formula; theory; remark; thermochemical onset at 0 K [eV]
gas-phase ion-pair process e⁻ + Ir(SiH₃)(CO) → Ir(CO)⁺ + SiH₃⁻ + e⁻; PBE0-D3(BJ)//ωB97X-D3(BJ); "not checked against measurements; includes a large, rough spin-orbit shift"; 10.07